DFT results

| Crystal | Space group | System | Theory | Remark | Work function [eV] |
|---|---|---|---|---|---|
| La₃Ni₄Ga₂ | C2/m | (010) surface plane, 8.4 Å film | vdW-DF2 | - | 3.59 |
| CaAs₂ | Pnma | (001) surface plane, 15.5 Å film | LDA | - | 3.75 |
| MgIn8 | I4/mmm | (001) surface, 9.8 Å film | r2SCAN+SOC | - | 3.97 |
| HfTiAuCu | P4mm | (110) surface plane, 4.6 Å film | r2SCAN | - | 4.28 |
| Au8AgIn2 | Immm | (001) surface, 11.8 Å film | r2SCAN | - | 4.57 |
| CoPd₃Ni₄ | I4/mmm | (100) surface plane, 3.7 Å film | r2SCAN | - | 4.83 |
| BaPd2Ga | P63/mmc | (10-10) surface, 11.4 Å film | r2SCAN+SOC | - | 3.08 |
| BaCoSi | P4/nmm | (100) surface plane, 5.8 Å film | r2SCAN+rVV10 | - | 2.18 |
| Sr₂O₅I | C2 | (100) surface plane, 13.6 Å film | vdW-DF-cx | doubtful: the cells may differ in a second way, such as a distortion that only some of them made, so their differences needn't come from the stated change | 3.38 |
| RuFeIr₃ | C2/m | (100) surface plane, 9.7 Å film | LDA | - | 4.85 |
| MgCu5 | - | (110) film, about 10 Å thick ({311} on the underlying cubic axes), with Au for the outermost Cu | r2SCAN | - | 4.77 |
| CoNi3 | P4/mmm | (110) surface, 3.5 Å film | PBEsol+SOC | - | 5.03 |
| La₆PSb₅ | C2/m | (010) surface plane, 20.3 Å film | r2SCAN+SOC | - | 3.73 |
| TaZn₈ | I4/mmm | (110) surface plane, 11.6 Å film | HSE06 | - | 4.17 |
| CrPdP | P-62m | (10-10) surface, 10.9 Å film | HSE06 | - | 4.41 |
| LaAuN | P4/nmm | (100) surface, 3.6 Å film | PBEsol | - | 2.20 |
| NiFe₂Se₄ | - | (001)-oriented film, about 10 Å thick, with S for the outermost Se | r2SCAN | doubtful | 5.31 |
| Nb₃Se₂ | I4/mmm | isolated sheet, 3 layers | optB88-vdW | - | 4.28 |
| Hf₂TaMoSi₂ | Pmn2₁ | (100) surface plane, 7.0 Å film | LDA | - | 4.22 |
| Mg4Pt3 | R-3m | (0001) surface, 7.1 Å film | GAM | - | 3.17 |
| TiPtGe2 | Pmc21 | (010) surface, 12.9 Å film | PBEsol | - | 4.88 |
| FeCuO | P4/nmm | (100) surface plane, 11.3 Å film | HSE06 | not the ground state | 3.70 |
| Pt₂NiCu₃ | - | (001)-oriented film, about 11 Å thick (on the ordered crystal's own axes), with Fe for the outermost Cu | r2SCAN | - | 5.10 |
| Sc₃As₂ | Pnma | (010) surface plane, 5.8 Å film | PBEsol | - | 3.56 |
| MgYNiCu | F-43m | (110) surface, 11.4 Å film | OFR2 | - | 3.22 |
| TiV₃ | Cmcm | (110) surface plane, 9.9 Å film | r2SCAN | - | 3.45 |
| VPd | - | (001) film, about 12 Å thick | vdW-DF-cx | - | 4.72 |
| Ti2MoCu | P4/mmm | (110) surface, 8.9 Å film | LDA | - | 4.27 |
| Lu₂Pt | Pnma | (010) surface plane, 6.9 Å film | r2SCAN | - | 3.41 |
| SrCaInN | Cmcm | (110) surface plane, 10.6 Å film | r2SCAN | - | 2.58 |
| Y₆SbTe₃S₂ | C2/m | (010) surface plane, 6.2 Å film | r2SCAN | - | 2.60 |
| Mg₄ScSe₅ | I4/mmm | (100) surface plane, 3.8 Å film | r2SCAN | - | 3.08 |